[BEEF-vdW on rev-vdW-DF2 geometries] bare (111)-oriented platinum surface, ordered monolayer of the thiol C18H38S (R-SH → RS* + ½ H2, R = octadecyl), packing density 3.75 molecules/nm², 1 per supercell (remark: not checked against measurements): energy change per molecule on reaction of the gas with the uncoated surface (negative if energy is released) = -2.36 eV, bare-substrate work function = 5.90 eV
[HSE06] interstitial H atom in the vicinity of the a-HfO2/a-SiO2 interface, depth of 0.5 Å in amorphous SiO2 from interface 2, 1 O neighbor(s) in charge state +1, 1 Si neighbor(s) in charge state -1 (remark: one site in one model; a metastable level; the H stays a proton, with its electrons on the stack's own atoms; this method missed its lab check; includes rebonding): vertical transition level relative to the a-HfO2 valence band maximum, q = 0 → -1 = 5.68 eV, ionic relaxation energy in charge state -1 after a vertical transition from charge state 0 = 3.13 eV, ΔQ = (Σ mi ΔR_i²)^½ between charge states 0 and -1 = 16.5 amu^½ Å
[HSE06 ΔSCF on r²SCAN geometries] low-density non-crystalline InGaZnO4 (mass density 5.24 g/cm³), Ga atom (with a share of the trapped electrons; neighbours O at 1.93, 2.02 and 2.05 Å; nearest metal Zn at 2.47 Å; 1.67 Å from the defect) at an O vacancy holding one H (charge -1; as H on metal; the missing O was bonded to 2 Ga and 1 Zn; nearest metals Zn at 1.5 Å, Ga at 1.7 Å, Ga at 2.1 Å, In at 3.3 Å and In at 3.8 Å) (remark: not checked against measurements; a learned potential made the glass; metals trap two of the electrons, and in HSE06 such forms are almost never as stable as charge +1; without the cell's charged background, about 0.2 eV higher per unit of positive charge): ΔBE(Ga 2p) relative to the Ga mean in the defect-free film = -0.55 eV
[r²SCAN with HSE06 band edges] zircon-type ZrSiO4, lanthanum dopant on a silicon site (remark: a further charge may be stable; this method missed its lab check): max. stable charge state q = 3 e, minimum stable charge q_min = -1 e
[detailed balance with unit sticking on optB88-vdW//rev-vdW-DF2] MoOBr3 adsorbed on Mo/N-terminated β-Mo2N(001) (remark: the same calculation in rev-vdW-DF2 missed its lab check on binding energies): log₁₀ of the desorption rate coefficient in s⁻¹ at 200 °C = -39.7, log₁₀ of the desorption rate coefficient in s⁻¹ at 300 °C = -29.4, log₁₀ of the desorption rate coefficient in s⁻¹ at 400 °C = -22.1
[B2GP-PLYP-D3(BJ)//ωB97X-D3(BJ)] e + IrO2Br → Br + IrO2+ + 2e (dissociative ionization, gas phase) (remark: not checked against measurements): thermochemical onset at 0 K = 13.35 eV
[rev-vdW-DF2] the reaction MoCp(CO)2* → Mo(CO)2* + (Cp)* on Mo(110) (remark: this method puts whole depositions too far uphill): ΔrE for separately adsorbed species = 0.60 eV
[r2SCAN] ruthenium monosilicide (Pm-3m), F bound to the Si vacancy, fluorine with 8 Ru and 6 Si in its coordination shell (remark: not checked against measurements): binding energy of interstitial fluorine to the vacancy excluding ZPE (positive for attraction) = 2.73 eV, E_bind(F_i–vacancy) incl. ZPE (attraction positive) = 2.78 eV
[PBEsol] (Zn, O)-codoped zb-Al0.75Sc0.25N (Zn on 4.17% of cation sites, O on 4.17% of anion sites), no applied stress, one SQS realization with cell contents Al34Sc12Zn2N46O2 (remark: not checked against measurements): energy referenced to the wurtzite polymorph = 88.9 meV per formula unit
[a collision-limit estimate on CCSD(T)//PBE0-D3(BJ)] gas-phase reaction BiMe3 → BiMe2 + Me (remark: not checked against measurements): log10(k∞,max/s⁻¹) at 200 °C = -5.4, log10(k∞,max/s⁻¹) at 300 °C = -1.2, log10(k∞,max/s⁻¹) at 400 °C = 1.6
[PBEsol + Boltzmann transport with a constant mean free path] LaRu4P12 (Im-3), r2SCAN structure (remark: the same calculation in r2SCAN missed its lab check): apparent charge-carrier density from the modulus of the mean Hall constant at 295 K = 2.61 ×10²² cm⁻³, carrier Hall mobility normalised to a mean free path of 1 nm at 295 K = 0.486 cm²/(V s)
[PBE0-D3(BJ)//ωB97X-D3(BJ)] gas-phase RhCl3 + Si2H6 silylation product complex before separation into Rh(SiH3)Cl2 and SiH3Cl, multiplicity: singlet (remark: not checked against measurements; a ground state's spin is unsure): ΔH(298 K) relative to separated reactants = -294.5 kJ/mol
[B2GP-PLYP-D3(BJ)//ωB97X-D3(BJ)] gaseous IrCl, name: iridium monochloride (remark: not checked against measurements; includes a large, rough spin-orbit shift): vertical electron affinity = 1.66 eV
[rev-vdW-DF2] single W-for-Nb substitution 3.3 Å under the terminating Si plane of NbSi2(10-12): z(W) − z(top atoms of clean surface) = -3.32 Å, W displacement from the ideal lattice site = 0.04 Å, nearest W–Si separation = 2.57 Å, AIM atomic charge q_W = 0.16 e, max. host atom displacement = 0.08 Å
[PBEsol] clean MgO(100) surface with an adsorbed Al_6 cluster, most stable configuration found, no reaction with the surface (remark: the same calculation in r2SCAN+rVV10 missed its lab check): per-atom dissociation energy of the supported cluster into isolated adatoms = 1.30 eV, adatom detachment energy (one atom, final state an isolated adatom) = 1.41 eV, excess energy per atom relative to the bulk metal = 1.10 eV, Eb/n relative to isolated gas-phase atoms (positive = bound) = 2.70 eV, binding energy relative to separate adsorbed clusters of 4 and 2 atoms (positive if bound) = 1.28 eV, binding energy relative to separate adsorbed clusters of 3 and 3 atoms (positive if bound) = 2.28 eV
[transition-state theory on rev-vdW-DF2//r²SCAN+rVV10] NH2/H-terminated Si(100)-(2×1) (one of each per dimer, all NH2 on the same side of the dimer row), reaction N-H* + GaMe3 → N-GaMe2* + CH4 (first ligand exchange), slab area 1.18 nm² per cell (remark: r2SCAN+rVV10 missed its lab check on barriers): lg(k/s⁻¹) for passage over the barrier from the adsorbed state at 300 °C = 4.4, lg(k/s⁻¹) for passage over the barrier from the adsorbed state at 400 °C = 5.8
[one-shot HSE06 on r²SCAN+rVV10 orbitals and geometries] free-standing Hf0.5Zr0.5O2 slab (parent phase: polar orthorhombic Pca21, orientation: (101), cation layers: 8), c-axis polarization, plane-by-plane Hf/Zr alternation, top and bottom each with 3 × (2 F in place of one O) per 37 Å² cell (remark: not checked against measurements): E_rel of the parent crystal (reference: bulk monoclinic P21/c) = 66.1 meV per cation, shift in bulk-based ionization potential from the bare-slab value (averaged over both surfaces) = 2.72 eV
[r²SCAN on r²SCAN+rVV10 geometries] bare Cu(111), surface Cu atom (bonded to 9 Cu, and to O of the adsorbate; 0.1 Å above the adsorbate-free surface's top heavy atom) beside intact adsorbed HCOOH, coverage 1.14 per nm²: ground-state Bader charge of Cu = 0.17 e, Bader charge on Cu in the core-hole state, including the charge of the hole = 0.67 e
[RPBE//r²SCAN+rVV10] β-phase ZrF4(100), reaction ZrI3* + F* + HI(g) → ZrI4* + HF(g) at a top Zr atom (originally bonded to 6 F), 1.54 nm^2 surface supercell (remark: not checked against measurements): reaction energy of ligand uptake = -0.10 eV
[optB88-vdW//rev-vdW-DF2] reaction H2* + Br* → HBr* + H* on Si-terminated C49-TiSi2(021) (axes a < c < b) (remark: not checked against measurements): ΔrE for separately adsorbed species = 0.99 eV
[PBE0-D3(BJ)] gas-phase reaction P(NHtBu)3 → P(NH2)(NHtBu)2 + Me2C=CH2 (remark: not checked against measurements): one-step activation enthalpy at 298 K = 275.6 kJ/mol, one-step entropy change on activation at 298 K and 1 bar = 6 J/(mol K)
[r2SCAN] amorphous phase of In-Ga-Zn-O with 2:2:1 cation stoichiometry, O atom (bonded to 1 In and 2 Ga; 3.73 Å from the defect) at interstitial H (charge -1; as a hydroxyl; nearest metals In at 2.6 Å, Ga at 2.7 Å, In at 2.8 Å, In at 2.9 Å and In at 2.9 Å) (remark: not checked against measurements; a learned potential made the glass; the structure isn't a minimum in HSE06; metals trap two of the electrons, and in HSE06 such forms are almost never as stable as charge +1; includes a lasting rearrangement of the glass; without the cell's charged background, about 0.2 eV higher per unit of positive charge; with the core hole its sign may differ): initial-state chemical shift of the O 1s binding energy from its mean in the defect-free film = 0.08 eV, O 1s BE shift (initial state only, same atom, defective minus pristine) = 0.02 eV
[r²SCAN+rVV10] hydrogenated amorphous SiCN with 21 atomic percent hydrogen (simulated as Si46N32C26H28), reaction Si-C + HF → Si-F + H-C of one molecule with one Si-C bond, at one 1.91 Å bond picked as typical, with the attacked Si bonded to 2 N and 2 C, and the leaving C to 4 Si at angles of 98°, 118° and 137° to the bond, in the product (remark: the glass is a bond-switching model; other bonds change too): Bader effective charge of the Si being attacked = 2.95 e, partial charge (Bader) on the leaving C = -2.07 e, atoms-in-molecules (AIM) net charge of the molecule's fluorine = -0.88 e, QTAIM charge of the transferred H atom = -0.01 e
[HSE06] (Gd,Ti):HfO2, tetragonal P42/nmc, 12.5% Gd plus 6.25% Ti cation-site substitution with compensating vacancies on 3.12% of O sites, no applied stress, one SQS realization with cell contents Hf26Gd4Ti2O62 (remark: not checked against measurements; the tetragonal cell is distorted, and is tetragonal only on average; nearer to cubic than to tetragonal): mean electronic dielectric constant = 4.41